Simulation summary

With DFT-HSE06, we obtain for triclinic Mg2Hg4Se3S3 (P1, no. 1) a V/N of 26.5 Å3/atom.
Calculations on triclinic cadmium magnesium zinc sulfide (Cd2Mg3ZnS6) (P1, no. 1) with DFT-PBEsol yield a D_calc of 3.398 g/cm3, a ⟨d_NN⟩ of 2.404 Å, a lattice constant a of 6.922 Å, a b of 6.923 Å, a c-axis length of 6.927 Å and a mean distance d_avg of the 4 nearest atoms from the S site of 2.451 Å.